{"compound": "orthorhombic NiSn2(010) surface", "space_group": "Pnma, no. 62", "system": "6.0 Å slab", "method": "DFT (r2SCAN)", "remark": "doubtful", "DOS within ~0.2 eV of EF [states/eV per atom]": 0.645}
{"compound": "Heusler MnIr2Ga", "system": "Cu substituting for Mn, 1 out of 8", "method": "PBEsol+DMFT", "long-time d-shell moment in the paramagnet (maximum over sites) [Bohr magnetons]": 3.739, "largest instantaneous d-electron local moment [Bohr magnetons]": 3.875}
{"compound": "monoclinic Ag2Cr2SiS6(010) surface", "space_group": "C2/m, no. 12", "system": "10.2 Å slab", "method": "r2SCAN+rVV10", "remark": "not the ground state", "computed bandgap [eV]": 0.87}
{"compound": "monoclinic PdAuAg4(100) surface", "space_group": "C2/m, no. 12", "system": "17.0 Å slab", "method": "DFT (PBEsol)", "DOS within ~0.2 eV of EF [states/eV per atom]": 0.280}
{"compound": "monoclinic Cs2SnZn2Te4(010) surface", "space_group": "C2/m, no. 12", "system": "6.7 Å slab", "method": "DFT (PBEsol)", "surface energy γ [J m-2]": 0.32}
{"compound": "BeZnSe2", "space_group": "Cm", "system": "neutral Be vacancy (site 2 of 2), 32-atom cell", "method": "DFT (r2SCAN)", "mean radial displacement of the defect's first coordination shell (positive outward) [Å]": 0.028, "largest displacement of a host atom [Å]": 0.086}
{"compound": "monoclinic Y8Sb3Te4", "space_group": "C2/m, no. 12", "method": "SOGGA", "DOS within ~0.4 eV of EF [states/eV per atom]": 0.487}
{"compound": "triclinic CsVSSe2(010) surface", "space_group": "P-1, no. 2", "system": "6.6 Å slab", "method": "r2SCAN+rVV10", "magnetic moment per atom [μB per atom]": 0.00}